Computed values

MACE-MPA-0 (machine-learned potential) gives GeO$_{8}$Si$_{2}$Sn in P321 (P321 order with 0% unlike pairs) a formation energy of -2.28 eV atom⁻¹.

PBE+D3(BJ) predicts that IrO$_{4}$W in P-6m2 has a formation energy of -0.77 eV atom⁻¹.

DFT (PBE) gives WReSeTe3 in P3m1 (remark: doubtful: it includes the strain energy of another functional's geometry) a formation energy of 0.00 eV atom⁻¹.

SevenNet-l3i5 (machine-learned potential) predicts that inverse perovskite Ba$_{3}$OPb has a formation energy of -1.40 eV atom⁻¹.

PET-OMAD-S (machine-learned potential) gives Au$_{2}$P$_{2}$Pb in Cmcm a formation energy of -0.15 eV atom⁻¹.

DFT (PBEsol) predicts that In4LiF5 in R-3m has a formation energy of -1.75 eV atom⁻¹.

MACE-MPA-0+D3(BJ) (machine-learned potential) predicts that Al$_{2}$InScSe$_{6}$ in Cm has a formation energy of -0.94 eV atom⁻¹.

PET-OMat-S (machine-learned potential) gives As$_{3}$B$_{2}$In in P-6m2 (remark: doubtful: it includes the strain energy of another functional's geometry) a formation energy of 0.39 eV atom⁻¹.

DFT (r2SCAN) predicts that Al$_{2}$LaO$_{6}$Sc in I-42m (remark: doubtful: it includes the strain energy of another functional's geometry) has a formation energy of -3.54 eV atom⁻¹.

DFT (PBEsol) gives CuNi$_{2}$Sn in Fm-3m a formation energy of -0.18 eV atom⁻¹.

PET-MAD-S 1.6 (machine-learned potential) predicts that AgFInN in R3m (remark: doubtful: it includes the strain energy of another functional's geometry) has a formation energy of -0.53 eV atom⁻¹.

MACE-MPA-0+D3(BJ) (machine-learned potential) gives Li3PSeS3 in Amm2 a formation energy of -0.97 eV atom⁻¹.

PET-OMat-S (machine-learned potential) gives AsMn$_{3}$P$_{2}$Ru$_{3}$ in P-6 a formation energy of -0.43 eV atom⁻¹.

revPBE gives CsLiNb$_{2}$Se$_{6}$ in R32 (remark: doubtful: it includes the strain energy of another functional's geometry) a formation energy of -0.63 eV atom⁻¹.

PBE+D3(BJ) predicts that Bi2Te3-type indium(III) telluride has a formation energy of -0.25 eV atom⁻¹. In the lab, In2Te3 (ZnS type, F-43m) shows a formation enthalpy of -199 kJ/mol (298 K).

DFT (PBEsol) gives orthorhombic yttrium orthoaluminate a formation energy of -3.42 eV atom⁻¹. Experiment gives it a formation enthalpy of -1813.4 kJ/mol (perovskite, 298 K).